DFT results

Within PET-MAD-S 1.6 (machine-learned potential), MoNb4N5 (P-6m2) is found to have a bulk modulus K of 255 GPa.

Within PET-MAD-S 1.6 (machine-learned potential), Ru5Cu (P-62m) is found to have a bulk modulus K of 267 GPa.

MnHgCl2 (No. 12) was studied in r2SCAN, where its bulk modulus K equals 13 GPa.

La3ScSe4O4 (C2) was studied in PBEsol, where its bulk modulus K equals 92 GPa.

Within PBEsol, Rb3KBr4F4 (No. 38) is found to have a bulk modulus K of 22 GPa.

Ag2TlGaO4 (No. 164) was studied in PBEsol, where its bulk modulus K equals 124 GPa.

Within HSE06, ZrTaSi (I4/mmm) is found to have a bulk modulus K of 169 GPa.

Within PBEsol, ZrTi2MoGe2 (P4mm) is found to have a bulk modulus K of 160 GPa.

Zr2TaB6 (No. 191) was studied in PBEsol, where its bulk modulus K equals 272 GPa.

Within PBEsol, MgYIr4 (No. 216) is found to have a bulk modulus K of 216 GPa.

Within PET-OMAD-S (machine-learned potential), ZrIn2Ga (No. 123) is found to have a bulk modulus K of 91 GPa.

Within PET-OMAD-S+D3(BJ) (machine-learned potential), In3Al2As2Bi3 (Imm2) is found to have a bulk modulus K of 48 GPa.

MgCdZn3SSe4 (Cm) was studied in CAM-B3LYP, where its bulk modulus K equals 61 GPa.

W3Ag (No. 71) was studied in EAM (force field) (remark: doubtful: it relaxed to a cell whose proportions differ from the given one's by over 8%), where its bulk modulus K equals 274 GPa.

Within PBEsol, BaSr3Cl8 (No. 221) is found to have a bulk modulus K of 37 GPa.

Within PET-OMat-S (machine-learned potential), TiFeCuIn (No. 216) (remark: not the ground state) is found to have a bulk modulus K of 116 GPa.

ScSb3SeTe5 (No. 6) was studied in rVV10, where its bulk modulus K equals 32 GPa.

Within MACE-MPA-0 (machine-learned potential), Ca2AlTaO6 (No. 225) is found to have a bulk modulus K of 171 GPa.

ZnBiInS4 (No. 74) was studied in PET-MAD-S 1.6+D3(BJ) (machine-learned potential), where its bulk modulus K equals 70 GPa.

Pb6S5Te (No. 12) was studied in rev-vdW-DF2, where its bulk modulus K equals 49 GPa.

Within MACE-MPA-0 (machine-learned potential), In5Zn (Cmmm) (remark: doubtful: it relaxed to a cell whose proportions differ from the given one's by over 8%) is found to have a bulk modulus K of 35 GPa.

Mo3S5Se (No. 156) was studied in rVV10, where its bulk modulus K equals 56 GPa.

HgSiSbH (No. 156) was studied in rev-vdW-DF2, where its bulk modulus K equals 15 GPa.

Within PBEsol, Ti2TaN3 (No. 71) is found to have a bulk modulus K of 317 GPa.

Within PBEsol, ScZn2SbS3O3 (P1) is found to have a bulk modulus K of 97 GPa.

Within SevenNet-l3i5 (machine-learned potential), CaZrCu2 (No. 123) is found to have a bulk modulus K of 77 GPa.

MgZnHg4S5Se (No. 8) was studied in PBEsol, where its bulk modulus K equals 60 GPa.

Ba3CaSi8 (No. 155) was studied in PBEsol, where its bulk modulus K equals 60 GPa.

MgCdPb2P4 (I-4) was studied in PET-OMat-S+D3(BJ) (machine-learned potential), where its bulk modulus K equals 53 GPa.

Ga4PAs2Sb (No. 111) was studied in PET-OMAD-S (machine-learned potential), where its bulk modulus K equals 62 GPa.

Within PET-OMAD-S+D3(BJ) (machine-learned potential), Sn4HfS4Se6 (No. 156) is found to have a bulk modulus K of 43 GPa.

Within PET-OMat-S (machine-learned potential), Ag2GeTe3 (No. 44) is found to have a bulk modulus K of 39 GPa.